CH2CCCH2CHC* + O* → CH2CCCHCHC* + OH* step on the (211) surface of Ir by rev-vdW-DF2 (remark: this method missed its lab check) => activation barrier from the separately adsorbed reactants 1.19 eV
cluster of 6 Zn atoms on Ru(0001), no reaction with the surface by RPBE (remark: the same calculation in r2SCAN+rVV10 missed its lab check; a larger cell may hold a lower, longer shape) => energy of the heaped or upright form less the flat-lying form 0.80 eV
A-lanthanum oxide, aluminum incorporated on the lanthanum sublattice, μ_tot(q = +1) = 1 μB, μ_tot(q = 0) = 0 μB by DD-r2SCAN (remark: such values missed their lab check) => vertical emission energy if radiative (electron capture at charge +1) 3.56 eV, vertical photoionization energy (electron release from charge 0) 5.86 eV
Al/V co-substituted Pca2₁ ZrO2 (Al on 9.38% of cation sites, V on 9.38% of cation sites), 0 GPa, Zr26Al3V3O64 quasirandom supercell, single configuration by r2SCAN+rVV10 (remark: the polar phase is strongly distorted) => volume per cation site 33.35 Å³, mean polar displacement of the anions from their fluorite sites 0.174 Å